Calculated properties

RbNiBr3 (rubidium nickel tribromide) (P6_3/mmc, No. 194), neutral F at an interstitial site (F_i), 30-atom host supercell
functional: r2SCAN
remark: not the ground state
net spin magnetization integrated over the cell: 11 Bohr magnetons
highest spin moment of any atom: 1.531 Bohr magnetons

ordered AlTe0.5Se0.5 (P3m1, No. 156), Cd substitutional on Al (Cd_Al) (site 2 of 4), 1 out of 16
functional: rev-vdW-DF2
remark: doubtful
substitution energy: 0.80 eV

AgSbGa2S5, Sn substitutional on Sb (Sn_Sb) in a sheet, 1 out of 4
functional: PBEsol
remark: doubtful
workfunction: 4.31 eV

Al2O3 (alumina) (Pm, No. 6), Hg substitutional on Al (Hg_Al) (site 6 of 6), 1 out of 12
functional: r²SCAN+rVV10
net spin magnetization integrated over the cell: 1 Bohr magnetons
highest spin moment of any atom: 0.252 Bohr magnetons

Cu3Au-type SnNi3, Zr substitutional on Sn (Zr_Sn), 1 out of 8
functional: SCAN+rVV10
electronic DOS in a window of about ±0.4 eV centered on the Fermi energy: 0.749 states/eV per atom

InAl3As3Sb (P3m1)
functional: r2SCAN
hole conductivity effective mass (directional harmonic mean): 0.247 mₑ

SrAuZn3 intermetallic (I4mm, No. 107)
functional: PBEsol
incompressibility: 66 GPa

Mg2Hf2Ti (I4/mmm)
functional: r2SCAN
a: 3.021 angstrom
cell parameter along the c axis: 23.26 angstrom
density: 7.093 g/cc
average nearest-neighbor distance: 2.997 angstrom
minimum interatomic distance: 2.980 angstrom

CoI3 (cobalt iodide) (C2/m, No. 12), ultrathin sheet, 2 ML
functional: r²SCAN+rVV10
electron affinity: 4.68 eV

YFeGe (yttrium iron germanide) (I4/mmm, No. 139)
functional: r2SCAN
electronic DOS in a window of about ±0.2 eV centered on the Fermi energy: 0.739 states/eV per atom
degree of spin polarisation around EF: -37.92 %
highest spin moment of any atom: 2.073 Bohr magnetons

Bi4Ta2O11 (bismuth tantalum oxide) (P-1, No. 2), Ge substitutional on Ta (Ge_Ta) (site 2 of 2), 1 out of 4
functional: HISS
calculated widest DOS gap near the Fermi level EF: 2.789 eV
calculated ε(lowest unoccupied) − ε(highest occupied): 1.272 eV
net spin magnetization integrated over the cell: 1 Bohr magnetons
highest spin moment of any atom: 0.233 Bohr magnetons

Zn8Mg4S11N (Cm, No. 8)
functional: r2SCAN
a: 10.73 angstrom
lattice parameter b: 7.630 angstrom
cell parameter along the c axis: 11.54 angstrom

GaO (gallium monoxide) (Immm, No. 71), (010) facet, 7.9 Å thick film
functional: r2SCAN
electron affinity: 2.96 eV

Sr2SnO4 (P42/ncm), As substituting for Sn, 1 in 4
functional: LDA
remark: doubtful
net spin magnetization integrated over the cell: 0.102 Bohr magnetons
highest spin moment of any atom: 0.020 Bohr magnetons

Y5Ge3 (yttrium germanide) (Fmmm, No. 69)
functional: r²SCAN+SOC
electronic DOS in a window of about ±0.4 eV centered on the Fermi energy: 0.879 states/eV per atom

ScGeTaO6 (P4_2nm, No. 102)
functional: PBEsol
Debye temperature from elastic wave velocities: 600.2 K